Simulation summary

When La2Ir4ZnSn3 (P-4m2) is calculated with DFT-r2SCAN, the mean Bader charge (La) is 1.66 e, the mean Bader charge (Ir) is -1.27 e, the mean Bader charge (Zn) is 0.31 e and the mean Bader charge (Sn) is 0.48 e. We ran DFT-r2SCAN on ScMoAl2 (Immm) and found that its wavelength (dip in reflectance) is 470 nm and its reflectance (dip in reflectance) is 52 %. We ran DFT-r2SCAN on the 121Sb Mössbauer spectrum of Cu2Cr3SbS8 (R-3m) and found that its isomer shift against InSb (Sb) is 0.20 mm/s, its quadrupole coupling (Sb) is -0.12 mm/s, its field gradient Vzz (Sb) is 0.28 ×10²¹ V/m² and its field gradient's asymmetry (Sb) is 0.00. We ran r²SCAN shifted to the HSE06 gap on InGaSnO5 (P2/m) and found that its refractive index at long wavelengths is 1.87, its electronic permittivity is 3.51, its refractive index at 589 nm is 1.91, its birefringence at long wavelengths is 0.059, its birefringence at 589 nm is 0.057 and its Abbe number is 30. We ran DFT-r2SCAN on Ag6InF12 (R-3) and found that its elastic constant (C11) is 78.5 GPa, its elastic constant (C12) is 52.0 GPa, its elastic constant (C13) is 64.2 GPa, its elastic constant (C33) is 103 GPa, its elastic constant (C44) is 15.4 GPa and its elastic constant (C14) is 0.0 GPa. When alpha-PtI4 is calculated with r²SCAN+rVV10, the distance to the next valence band is 0.00 eV. When Sr3Cu3Zn8 (Immm) is calculated with DFT-r2SCAN, the interband ε2 (0.5 eV) is 78, the interband ε2 (0.75 eV) is 33, the interband ε2 (1 eV) is 22, the interband ε2 (1.25 eV) is 22, the interband ε2 (1.5 eV) is 17 and the interband ε2 (2 eV) is 16. We ran r²SCAN+rVV10 on Li2S2O6·2H2O (Pnma) and found that its bulk over shear modulus is 1.44, its longitudinal sound speed is 5.22 km/s, its transverse sound speed is 3.13 km/s, its mean sound speed is 3.46 km/s, its Debye temperature is 489 K and its minimum lattice thermal conductivity is 1.4 W/(m K).